First-principles data

When 3C-SiC:ClV⁺ with side Sn + Ge, back Sn and strain (%) = (+2, +2, −2) is calculated with our DFT code (PBE, 216 sites), the axial zero-field splitting is 796.5 MHz, the ¹³C Fermi contact term at C1 is 79.9 MHz and the dipolar hf parameter b (¹³C, C1) is 19.4 MHz.
We ran VASP (PBE) on the NV defect (q = −1) in (−0.7, +2, +0.5)%-strained diamond with one Si in a side position and another in a back position and found that its axial zero-field splitting is 2831 MHz, its non-axial zero-field splitting parameter E is 479 MHz and its ¹³C Fermi contact term at C1 is 148 MHz.
We ran our DFT code (PBE, 216 sites) on VV⁰ in strained 3C-SiC (3 side Sn atoms, ε = (+0.8, −0.6, 0)%) and found that its axial zero-field splitting is 1227 MHz, its ¹³C Fermi contact term at C1 is 85.9 MHz and its dipolar hf parameter b (¹³C, C1) is 20.2 MHz.